Formula; Space group; Case; Functional; Remark; Result
TaSbO5; P2/m, no. 10; -; MACE-MPA-0 (machine-learned potential); -; "modulus of rigidity (Hill average) 96.51 GPa; E_Hill 244.8 GPa; Poisson's ratio (Hill) 0.268; polycrystalline longitudinal sound velocity 6.534 km/s; transverse elastic wave velocity in the polycrystal 3.677 km/s; Debye temperature from elastic constants 521.8 K"
SnGe2O6; C2, no. 5; -2.4% (001) biaxial strain; GGA-PBE; -; electron band mass 0.40 m_0
ordered MgS0.25Te0.75; P-4m2, no. 115; +0.75% (001) biaxial strain; GGA-PBE; -; minimum optical phonon frequency ω_min at the Γ point (imaginary modes negative) 46.62 cm-1
Mg2CdCaTe4; Cm; -; SCAN; -; theoretical energy band gap 2.2 eV
ordered Ge0.125Si0.875C; P3m1, no. 156; -; MACE-MPA-0 (machine-learned potential); -; "modulus of rigidity (Hill average) 153.9 GPa; E_Hill 371.2 GPa; elastic modulus C11 438.4 GPa; elastic modulus C12 130.6 GPa; elastic modulus C13 59.01 GPa; elastic modulus C33 518.6 GPa"
FeCoPt; C2/m; +1% biaxial strain in the (100) plane; LDA; -; theoretical energy band gap 0.0 eV
ordered AgTa0.5Nb0.5O3; C2/c, no. 15; -; GGA-PBE; -; "density 6.643 g/cc; average nearest-neighbor distance 2.048 Å; cell parameter a 5.331 Å; b 9.516 Å; unit-cell edge length c 11.80 Å; lattice parameter β (conventional cell) 102.1 deg"
Ni3Ag2Cu3In4; P3m1, no. 156; -; MACE-MPA-0 (machine-learned potential); without LO-TO splitting; highest optical phonon frequency at Γ 198 cm-1
tetragonal PbTiO3; -; -; GGA-PBE; -; theoretical Eg (direct) 2.872 eV
Zn2PBr; P3m1; -; PBE+D3(BJ); -; "density 4.283 g/cc; average nearest-neighbor distance 2.365 Å; cell parameter a 3.983 Å; unit-cell edge length c 6.820 Å; mean P-site bond distance (CN = 4) 2.292 Å"
SnSi5Ge6; Pm, no. 6; -; PET-OMat-S (machine-learned potential); -; E_form 0.1 eV per atom
BaCrSb2; I4/mmm, no. 139; -; MACE-MPA-0 (machine-learned potential); -; cell volume per atom 31 A^3/atom